Computed values

Fe5CoGe6(001) slab (No. 10), terminated by half a plane of FeGe, with Ge and 2 Fe beneath and, on the other side, terminated by half a plane of FeGe, with Ge and FeCo beneath
functional: r2SCAN meta-GGA
surface energy γ̄ (mean of top and bottom surfaces): 1.28 J m-2
average of the principal surface stresses (mean of both faces, tension positive): 1.8 N/m

CaV3O7 (Pnma), neutral Ca vacancy, Ca-rich
functional: r2SCAN+U
change in total magnetic moment: 2 Bohr magnetons

Ni3Si (Pm-3m), (110) surface, ending in NiSi over 2 Ni and, on the other side, ending in 2 Ni over NiSi
functional: r2SCAN meta-GGA
surface energy γ̄ (mean of top and bottom surfaces): 2.59 J m-2
average of the principal surface stresses (mean of both faces, tension positive): 1.8 N/m

Ag2InBSe4 (No. 82), neutral V_Ag, Wyckoff 2c, x = 0, y = 0.5, z = 0.25, silver-rich
functional: r2SCAN meta-GGA
formation enthalpy: 0.47 eV